DFT results

Task: estimate the LAK on r²SCAN geometries result for an O atom (bonded to 4 Zn at 1.92 to 2.03 Å) in amorphous Ga-Zn-O with Ga:Zn = 1:1 (defect-free, melt-quenched sample 3) (remark: such values missed their lab check; a learned potential made the glass).
Answer: ¹⁷O quadrupole coupling constant (C_Q) -2.44 MHz

Task: estimate the HSE06 on r²SCAN geometries result for an O atom (bonded to 4 Zn; 2.82 Å from the defect) at an O vacancy holding two H (charge +2; as one H on metal and a hydroxyl; the missing O was bonded to 1 Ga and 3 Zn; nearest metals Ga at 1.7 Å, Zn at 2.1 Å, Zn at 2.3 Å, Zn at 2.9 Å and Ga at 3.4 Å) in amorphous Ga-Zn-O with Ga:Zn = 1:2 (remark: such values missed their lab check; a learned potential made the glass; the sign means little, as η is near 1).
Answer: ¹⁷O quadrupole coupling constant (C_Q) 1.30 MHz

Task: estimate the LAK on r²SCAN geometries result for an O atom (bonded to 1 In, 1 Ga and 1 Zn at 1.80 to 2.12 Å) in amorphous mixed oxide of indium, gallium and zinc in the atomic proportions 10:1:1 (defect-free, melt-quenched sample 6) (remark: such values missed their lab check; a learned potential made the glass).
Answer: ¹⁷O quadrupole coupling constant (C_Q) 4.99 MHz

Q: What does LAK on r²SCAN geometries give for an O atom (bonded to 1 In and 2 Ga at 1.85 to 2.19 Å) in amorphous In-Ga oxide (In:Ga = 1:1) (defect-free, quenched sample 5) (remark: such values missed their lab check; a learned potential made the glass)?
A: The ¹⁷O quadrupole coupling constant (C_Q) is 4.98 MHz.

Task: estimate the HSE06 on r²SCAN geometries result for an O atom (bonded to 1 Ga and 2 Zn; 3.06 Å from the defect) at an O vacancy (charge +2; the missing O was bonded to 1 Ga and 3 Zn; nearest metals Zn at 2.0 Å, Zn at 2.4 Å, Zn at 2.6 Å, Ga at 2.6 Å and Zn at 3.0 Å) in amorphous Ga-Zn-O with Ga:Zn = 1:5 (remark: such values missed their lab check; a learned potential made the glass).
Answer: ¹⁷O quadrupole coupling constant (C_Q) 2.88 MHz

Task: estimate the LAK on r²SCAN geometries result for an O atom (bonded to 3 Ga; 3.62 Å from the defect) at an O vacancy holding one H (charge +1; as H on metal; the missing O was bonded to 1 In and 2 Ga; nearest metals Ga at 1.6 Å, Ga at 2.0 Å, In at 2.5 Å, Ga at 3.3 Å and Ga at 3.6 Å) in amorphous In-Ga-O with In:Ga = 1:5 (remark: such values missed their lab check; a learned potential made the glass).
Answer: ¹⁷O quadrupole coupling constant (C_Q) 5.22 MHz

Q: What does r²SCAN give for an O atom (bonded to 3 Ga; 1.81 Å from the defect) at an O vacancy (charge +2; the missing O was bonded to 3 Ga; nearest metals Ga at 2.2 Å, Ga at 2.4 Å, Ga at 2.5 Å, Ga at 2.5 Å and Ga at 2.8 Å) in amorphous Ga-Zn-O with Ga:Zn = 5:1 (remark: such values missed their lab check; a learned potential made the glass; includes a lasting rearrangement of the glass)?
A: The ¹⁷O quadrupole coupling constant (C_Q) is 3.18 MHz and the quadrupolar asymmetry parameter η_Q is 0.62.

Q: What does HSE06 on r²SCAN geometries give for an O atom (bonded to 1 In and 2 Ga; 3.40 Å from the defect) at an O vacancy (charge +2; the missing O was bonded to 2 Ga and 1 Zn; nearest metals Ga at 2.0 Å, Zn at 2.1 Å, Zn at 2.7 Å, Ga at 3.2 Å and Ga at 3.2 Å) in amorphous mixed oxide of indium, gallium and zinc in the atomic proportions 2:3:1 (remark: such values missed their lab check; a learned potential made the glass; includes a lasting rearrangement of the glass; the sign means little, as η is near 1)?
A: The ¹⁷O quadrupole coupling constant (C_Q) is 5.74 MHz.

Q: What does LAK on r²SCAN geometries give for an O atom (bonded to 1 In, 2 Ga and 1 Zn; 2.96 Å from the defect) at an O vacancy holding one H (charge -1; as H on metal; the missing O was bonded to 3 In; nearest metals In at 2.1 Å, In at 2.6 Å, In at 2.6 Å, Ga at 2.6 Å and Ga at 3.1 Å) in amorphous mixed oxide of indium, gallium and zinc in the atomic proportions 2:1:3 (remark: such values missed their lab check; a learned potential made the glass; the structure isn't a minimum in HSE06; it may ionize in a larger cell; metals trap two of the electrons, and in HSE06 such forms are almost never as stable as charge +1)?
A: The ¹⁷O quadrupole coupling constant (C_Q) is -2.15 MHz.

Task: estimate the LAK on r²SCAN geometries result for an O atom (bonded to 3 In and 1 Ga; 3.24 Å from the defect) at an O vacancy (charge +2; the missing O was bonded to 1 In and 2 Ga; nearest metals In at 2.1 Å, Ga at 2.2 Å, Ga at 2.4 Å, Ga at 3.0 Å and Ga at 3.7 Å) in amorphous In-Ga oxide (In:Ga = 1:2) (remark: such values missed their lab check; a learned potential made the glass; includes a lasting rearrangement of the glass).
Answer: ¹⁷O quadrupole coupling constant (C_Q) -2.75 MHz

Task: estimate the LAK on r²SCAN geometries result for an O atom (bonded to 1 In, 1 Ga and 2 Zn; 3.22 Å from the defect) at an O vacancy (charge 0; the missing O was bonded to 2 Ga and 2 Zn; nearest metals Ga at 1.5 Å, Ga at 1.6 Å, Zn at 2.5 Å, Zn at 2.8 Å and Zn at 3.3 Å) in amorphous In-Ga-Zn oxide (In:Ga:Zn = 1:1:4) (remark: such values missed their lab check; a learned potential made the glass; includes a lasting rearrangement of the glass).
Answer: ¹⁷O quadrupole coupling constant (C_Q) -2.71 MHz

Q: What does HSE06 on r²SCAN geometries give for an O atom (bonded to 2 In and 2 Zn; 3.26 Å from the defect) at interstitial H (charge +1; as a hydroxyl; nearest metals Zn at 2.5 Å, Zn at 2.5 Å, In at 2.7 Å, In at 2.7 Å and In at 2.7 Å) in amorphous mixed oxide of indium, gallium and zinc in the atomic proportions 1:1:2 (remark: such values missed their lab check; a learned potential made the glass; includes a lasting rearrangement of the glass)?
A: The ¹⁷O quadrupole coupling constant (C_Q) is -2.82 MHz.

Task: estimate the r²SCAN result for an O atom (bonded to 1 In, 1 Ga and 2 Zn; 2.54 Å from the defect) at an O vacancy (charge +2; the missing O was bonded to 2 Ga and 2 Zn; nearest metals Ga at 2.1 Å, Zn at 2.2 Å, Zn at 2.3 Å, Ga at 2.4 Å and In at 3.4 Å) in a-InGaZnO₄ (cooling rate 3 K/ps) (remark: such values missed their lab check; a learned potential made the glass).
Answer: ¹⁷O quadrupole coupling constant (C_Q) 0.84 MHz and quadrupolar asymmetry parameter η_Q 0.60

Q: What does HSE06 on r²SCAN geometries give for an O atom (neighbours Zn at 1.98 Å (which has 4 O), Zn at 1.99 Å (4 O), Zn at 2.00 Å (4 O), In at 2.08 Å (5 O); 2.38 Å from the defect) at an O vacancy (charge +2; the missing O was bonded to 2 In and 2 Zn; nearest metals In at 2.4 Å, Zn at 2.5 Å, Zn at 2.7 Å, In at 2.8 Å and Zn at 2.9 Å) in amorphous In-Zn-O with In:Zn = 1:2 (remark: such values missed their lab check; a learned potential made the glass; includes a lasting rearrangement of the glass)?
A: The ¹⁷O quadrupole coupling constant (C_Q) is -3.56 MHz and the quadrupolar asymmetry parameter η_Q is 0.43.

Task: estimate the LAK on r²SCAN geometries result for an O atom (bonded to 2 Ga; 3.20 Å from the defect) at an O vacancy holding one H (charge +1; as H on metal; the missing O was bonded to 3 Ga; nearest metals Ga at 1.8 Å, Ga at 1.9 Å, Ga at 2.9 Å, Ga at 3.5 Å and Zn at 3.5 Å) in amorphous Ga-Zn-O with Ga:Zn = 2:1 (remark: such values missed their lab check; a learned potential made the glass).
Answer: ¹⁷O quadrupole coupling constant (C_Q) 4.73 MHz

Q: What does r²SCAN with semicore states give for an O atom (bonded to 2 In and 1 Ga at 1.86 to 2.14 Å) in amorphous In-Ga-O with In:Ga = 3:1 (defect-free, melt-quenched sample 8) (remark: such values missed their lab check; a learned potential made the glass)?
A: The ¹⁷O quadrupole coupling constant (C_Q) is 5.07 MHz.

Task: estimate the HSE06 on r²SCAN geometries result for an O atom (bonded to 3 Ga; 2.25 Å from the defect) at an O vacancy (charge +2; the missing O was bonded to 3 Ga; nearest metals Ga at 1.9 Å, Ga at 2.2 Å, Ga at 2.9 Å, Ga at 3.0 Å and Ga at 3.2 Å) in Ga₂O₃ (amorphous) (remark: such values missed their lab check; a learned potential made the glass; includes a lasting rearrangement of the glass).
Answer: ¹⁷O quadrupole coupling constant (C_Q) 6.05 MHz

Q: What does HSE06 on r²SCAN geometries give for an O atom (bonded to 3 In and 1 Ga; 2.82 Å from the defect) at an O vacancy (charge +2; the missing O was bonded to 1 In and 2 Ga; nearest metals Ga at 2.6 Å, In at 2.7 Å, In at 2.9 Å, Ga at 2.9 Å and Ga at 3.5 Å) in amorphous In-Ga oxide (In:Ga = 2:1) (remark: such values missed their lab check; a learned potential made the glass; includes a lasting rearrangement of the glass)?
A: The ¹⁷O quadrupole coupling constant (C_Q) is 3.66 MHz.

Q: What does HSE06 on r²SCAN geometries give for an O atom (bonded to 4 In; 3.04 Å from the defect) at an O vacancy (charge +2; the missing O was bonded to 3 In; nearest metals In at 2.0 Å, In at 2.0 Å, In at 2.2 Å, In at 3.4 Å and In at 3.4 Å) in amorphous In-Zn-O with In:Zn = 2:1 (remark: such values missed their lab check; a learned potential made the glass)?
A: The ¹⁷O quadrupole coupling constant (C_Q) is -2.66 MHz.

Task: estimate the r²SCAN result for an O atom (bonded to 2 In, 1 Ga and 1 Zn; 3.36 Å from the defect) at an O vacancy (charge 0; the missing O was bonded to 2 In and 1 Ga; nearest metals In at 1.5 Å, In at 1.8 Å, Ga at 2.2 Å, In at 3.6 Å and Ga at 3.7 Å) in amorphous mixed oxide of indium, gallium and zinc in the atomic proportions 3:2:1 (remark: such values missed their lab check; a learned potential made the glass; the structure isn't a minimum in HSE06).
Answer: ¹⁷O quadrupole coupling constant (C_Q) 3.17 MHz and quadrupolar asymmetry parameter η_Q 0.66

Q: What does r²SCAN with semicore states give for an O atom (bonded to 2 In and 2 Zn at 1.91 to 2.20 Å) in amorphous mixed oxide of indium, gallium and zinc in the atomic proportions 2:1:2 (defect-free, melt-quenched sample 7) (remark: such values missed their lab check; a learned potential made the glass)?
A: The ¹⁷O quadrupole coupling constant (C_Q) is -2.18 MHz.

Task: estimate the HSE06 on r²SCAN geometries result for an O atom (bonded to 2 In and 2 Zn; 2.58 Å from the defect) at an O vacancy with one H 2.6 Å away (charge -1; as H on metal; the missing O was bonded to 1 In, 1 Ga and 2 Zn; the metals nearest to the vacant site are Ga at 1.6 Å, In at 1.7 Å, Zn at 2.2 Å, Zn at 2.3 Å and Zn at 3.6 Å) in amorphous mixed oxide of indium, gallium and zinc in the atomic proportions 2:1:1 (remark: such values missed their lab check; a learned potential made the glass; metals trap two of the electrons, and in HSE06 such forms are almost never as stable as charge +1).
Answer: ¹⁷O quadrupole coupling constant (C_Q) -2.69 MHz

Q: What does LAK on r²SCAN geometries give for an O atom (bonded to 2 In and 1 Zn; to 2 In and 2 Zn without the defect; 3.47 Å from the defect) at an O vacancy (charge +2; the missing O was bonded to 1 In and 3 Zn; nearest metals In at 1.9 Å, Zn at 2.2 Å, Zn at 2.6 Å, Zn at 3.0 Å and Zn at 3.3 Å) in amorphous In-Zn oxide (In:Zn = 1:1) (remark: such values missed their lab check; a learned potential made the glass; includes a lasting rearrangement of the glass)?
A: The ¹⁷O quadrupole coupling constant (C_Q) is 4.89 MHz.

Q: What does HSE06 on r²SCAN geometries give for an O atom (neighbours Ga at 1.83 Å (which has 4 O), In at 2.11 Å (5 O), Zn at 2.18 Å (4 O), In at 2.33 Å (6 O); 1.65 Å from the defect) at an O vacancy (charge +2; the missing O was bonded to 1 In, 2 Ga and 1 Zn; nearest metals Zn at 2.2 Å, Ga at 2.3 Å, Ga at 2.4 Å, In at 2.5 Å and Zn at 3.4 Å) in amorphous mixed oxide of indium, gallium and zinc in the atomic proportions 3:1:2 (remark: such values missed their lab check; a learned potential made the glass)?
A: The ¹⁷O quadrupole coupling constant (C_Q) is 3.78 MHz and the quadrupolar asymmetry parameter η_Q is 0.54.

Q: What does HSE06 on r²SCAN geometries give for an O atom (bonded to 3 Ga and 1 Zn; 3.06 Å from the defect) at interstitial H (charge +1; as a hydroxyl; nearest metals Zn at 2.5 Å, Ga at 2.6 Å, In at 2.6 Å, Ga at 2.8 Å and Ga at 2.8 Å) in amorphous In-Ga-Zn oxide (In:Ga:Zn = 1:4:1) (remark: such values missed their lab check; a learned potential made the glass; includes a lasting rearrangement of the glass)?
A: The ¹⁷O quadrupole coupling constant (C_Q) is -1.31 MHz.

Q: What does r²SCAN give for an O atom (bonded to 3 In and 1 Zn; 3.57 Å from the defect) at an O vacancy holding one H (charge +1; as H on metal; the missing O was bonded to 2 In and 1 Ga; nearest metals Ga at 1.7 Å, In at 2.4 Å, In at 2.6 Å, In at 3.3 Å and In at 3.6 Å) in amorphous mixed oxide of indium, gallium and zinc in the atomic proportions 4:1:1 (remark: such values missed their lab check; a learned potential made the glass)?
A: The ¹⁷O quadrupole coupling constant (C_Q) is -0.75 MHz and the quadrupolar asymmetry parameter η_Q is 0.86.

Q: What does r²SCAN give for an O atom (bonded to 1 In and 3 Zn; 2.88 Å from the defect) at interstitial H (charge -1; as H on metal; nearest metals Zn at 1.6 Å, In at 1.9 Å, Zn at 2.7 Å, Zn at 3.0 Å and Zn at 3.1 Å) in amorphous In-Zn oxide (In:Zn = 1:3) (remark: such values missed their lab check; a learned potential made the glass; usually not the lowest form at this charge)?
A: The ¹⁷O quadrupole coupling constant (C_Q) is 2.18 MHz and the quadrupolar asymmetry parameter η_Q is 0.53.

Q: What does LAK on r²SCAN geometries give for an O atom (bonded to 2 In and 2 Zn at 1.98 to 2.18 Å) in amorphous In-Zn oxide (In:Zn = 1:5) (defect-free, quenched sample 4) (remark: such values missed their lab check; a learned potential made the glass)?
A: The ¹⁷O quadrupole coupling constant (C_Q) is 2.58 MHz.

Task: estimate the HSE06 on r²SCAN geometries result for an O atom (bonded to 3 In; 2.80 Å from the defect) at an O vacancy (charge +2; the missing O was bonded to 4 In; nearest metals In at 2.2 Å, In at 2.4 Å, In at 2.5 Å, In at 2.8 Å and Zn at 3.3 Å) in amorphous mixed oxide of indium, gallium and zinc in the atomic proportions 3:1:1 (remark: such values missed their lab check; a learned potential made the glass; includes a lasting rearrangement of the glass).
Answer: ¹⁷O quadrupole coupling constant (C_Q) 5.05 MHz

Q: What does r²SCAN give for an O atom (bonded to 1 In, 1 Ga and 1 Zn; 3.42 Å from the defect) at an O vacancy with one H 3.8 Å away (charge -1; as H on metal; the missing O was bonded to 3 Ga; the metals nearest to the vacant site are Ga at 1.4 Å, In at 2.1 Å, Zn at 2.4 Å, Ga at 3.3 Å and Ga at 3.4 Å) in amorphous mixed oxide of indium, gallium and zinc in the atomic proportions 1:3:2 (remark: such values missed their lab check; a learned potential made the glass; metals trap two of the electrons, and in HSE06 such forms are almost never as stable as charge +1)?
A: The ¹⁷O quadrupole coupling constant (C_Q) is 4.15 MHz and the quadrupolar asymmetry parameter η_Q is 0.25.

Task: estimate the r²SCAN with semicore states result for an O atom (bonded to 1 In, 2 Ga and 1 Zn at 1.92 to 2.15 Å) in amorphous mixed oxide of indium, gallium and zinc in the atomic proportions 1:2:1 (defect-free, melt-quenched sample 8) (remark: such values missed their lab check; a learned potential made the glass; the sign means little, as η is near 1).
Answer: ¹⁷O quadrupole coupling constant (C_Q) 1.52 MHz

Q: What does HSE06 on r²SCAN geometries give for an O atom (bonded to 3 In and 1 Zn; 2.78 Å from the defect) at an O vacancy holding one H (charge +1; as H on metal; the missing O was bonded to 3 In; nearest metals In at 2.0 Å, In at 2.3 Å, In at 2.3 Å, Zn at 3.0 Å and In at 3.4 Å) in amorphous In-Zn-O with In:Zn = 5:1 (remark: such values missed their lab check; a learned potential made the glass)?
A: The ¹⁷O quadrupole coupling constant (C_Q) is 3.30 MHz.